Computed values

formula, symmetry, theory, remark, mixing energy relative to Cu3N and Cu3As in the Pm-3m structure [meV per atom]
Cu6AsN, "Fm-3m, no. 225", BLYP, doubtful: the cell and its end members may not have kept one structure, 3.882